DFT results

Si diffusing by the vacancy mechanism in NbC [Fm-3m] (on the Nb sublattice, in a pair with one Nb vacancy) was studied in DFT (r2SCAN), where its Bader charge of Si (at the transition state) equals 2.85 e, its magnetic moment of Si (at the transition state) equals 0 μB, its relaxation volume (at the transition state) equals -1.0 Å³ and its shortest Si-C distance (at the transition state) equals 1.85 Å.
Brittle cleavage along a (10-10) sheet of Si solutes occupying Ta lattice sites in TaN [P-6m2] (WC structure type, Si coverage 2.95 nm⁻² (1 per 4 primitive surface cells), neutral supercell, cut at a 1.70 Å interplanar gap, N termination on one side and Ta on the other, Si remaining on the relaxed Ta-terminated surface) was studied in DFT (r2SCAN) (remark: r2SCAN probably overstates the clean faces' magnetism), where its Bader charge of Si equals 1.77 e, its shortest Si-N distance equals 2.022 Å and its height of Si above the outermost host atom equals -0.51 Å.